{"formula": "Y4Ni3RuGa", "sg": "Cm", "xc": "GGA-PBEsol", "volume [Å^3/atom]": 18.9}
{"formula": "TaMn(110)", "sg": "Pm-3m", "case": "t_film = 12.8 Å", "xc": "optB88-vdW", "electron work function [eV]": 4.44}
{"formula": "ordered Ge0.5Si2.5C(11-20)", "sg": "P3m1", "case": "t_film = 6.7 Å", "xc": "HSEsol", "remark": "doubtful: this k-mesh is coarse for a metal", "ionization energy [eV]": 4.96}
{"formula": "SrCaAl4Po8", "sg": "P422", "xc": "r²SCAN+rVV10", "average electron effective mass [mₑ]": 0.23}
{"formula": "Zr2PbC", "sg": "P63/mmc", "case": "neutral V_{Pb} defect, supercell of 32 atoms", "xc": "DFT-LDA", "average DOS within approximately ±0.4 eV of the Fermi level [states/eV per atom]": 0.467}
{"formula": "ReI3", "sg": "P21/m", "xc": "DFT-LDA", "remark": "doubtful: it includes the strain energy of another functional's geometry", "ΔEf [eV per atom]": -0.42, "measured": "ReI3 (phase not stated): formation enthalpy = -10 kJ/mol (single crystal, 298 K)"}
{"formula": "ordered Sr0.75Ca0.25Zn", "sg": "P4/mmm", "case": "Hf_{Ca} defect, 1 out of 4", "xc": "BEEF-vdW", "average DOS within approximately ±0.4 eV of the Fermi level [states/eV per atom]": 0.708}
{"formula": "CaTi2Ga4", "sg": "I4/mmm", "case": "neutral Ga interstitial, 28-atom cell", "xc": "r²SCAN", "average DOS within approximately ±0.4 eV of the Fermi level [states/eV per atom]": 0.626}
{"formula": "Cu2SnCl6", "case": "two-dimensional structure", "xc": "HSE12s", "ionization energy [eV]": 7.33}
{"formula": "Ti4InGa", "sg": "C2/m", "case": "(100) surface, 13.5 Å film", "xc": "mTASK", "average DOS within approximately ±0.2 eV of the Fermi level [states/eV per atom]": 0.796}
{"formula": "MgCd2O3(010)", "sg": "Cc", "case": "t_film = 15.6 Å", "xc": "TASK", "theoretical energy gap [eV]": 2.12}
{"formula": "TiNbWAl", "sg": "F-43m", "case": "neutral W_{Nb} defect, vs. pure elements, 32 atoms/cell", "xc": "DFT-LDA", "remark": "doubtful: it includes the strain energy of another functional's geometry", "defect formation enthalpy ΔHf [eV]": 0.48}
{"formula": "NaCl-type PuBi(110)", "case": "t_film = 11.1 Å", "xc": "GGA-PBEsol", "remark": "not the ground state", "average DOS within approximately ±0.2 eV of the Fermi level [states/eV per atom]": 5.399, "spin polarisation near the Fermi level [%]": 93.21, "largest on-site spin moment [μ_B]": 5.148}
{"formula": "ZnInGeN3", "sg": "P21", "case": "Ga substituting for Ge, 1 in 6", "xc": "GGA-PBEsol", "substitution energy E_sub [eV]": 1.20}
{"formula": "FeRhPd(110)", "sg": "P4/nmm", "case": "t_film = 3.8 Å", "xc": "BLYP", "remark": "doubtful", "average DOS within approximately ±0.2 eV of the Fermi level [states/eV per atom]": 1.494}
{"formula": "In4Ga4As3Sb5", "sg": "P1", "case": "neutral V_{Ga} defect (site 3 of 4), vs. pure elements, 32 atoms/cell", "xc": "GGA-PBEsol", "remark": "doubtful", "defect formation enthalpy ΔHf [eV]": 2.00}
{"formula": "RuFeTe4", "sg": "P2/m", "case": "neutral V_{Ru} defect, supercell of 24 atoms", "xc": "GGA-PBEsol", "remark": "doubtful: the moment doesn't fit the electron count, so bands are partly filled on this k-mesh", "M_tot per cell [μ_B]": 0.506, "largest on-site spin moment [μ_B]": 0.127}
{"formula": "Ca4La", "sg": "R-3m", "xc": "PET-OMat-S (machine-learned potential)", "ΔEf [eV per atom]": 0.03}
{"formula": "NiTeS2", "sg": "R-3m", "case": "neutral V_{Te} defect, vs. pure elements, 28 atoms/cell", "xc": "MACE-MPA-0 (machine-learned potential)", "defect formation enthalpy ΔHf [eV]": -0.90}
{"formula": "thortveitite-type Y2Si2O7", "case": "Au_{Si} defect, 1 out of 6", "xc": "HSE", "theoretical widest band gap in the vicinity of the Fermi level [eV]": 2.338, "theoretical highest occupied to lowest unoccupied eigenvalue gap [eV]": 1.985, "M_tot per cell [μ_B]": 1, "largest on-site spin moment [μ_B]": 0.595}
{"formula": "CaGeO3 perovskite(001)", "sg": "Pnma", "case": "t_film = 7.9 Å", "xc": "HISS", "CBM depth below vacuum [eV]": 3.85}
{"formula": "Mo3S2Se3Te", "sg": "Cm", "case": "sheet, 2 layers", "xc": "rev-vdW-DF2", "hole effective mass mh* harmonically averaged over directions [mₑ]": 1.773}
{"formula": "La2NiGaSi2(010)", "sg": "Imm2", "case": "t_film = 6.3 Å", "xc": "HSE", "average DOS within approximately ±0.2 eV of the Fermi level [states/eV per atom]": 0.661}
{"formula": "Y3NiIn3Si2", "sg": "P31m", "case": "neutral Y_{In} defect, supercell of 27 atoms", "xc": "GGA-PBEsol", "average DOS within approximately ±0.4 eV of the Fermi level [states/eV per atom]": 0.497}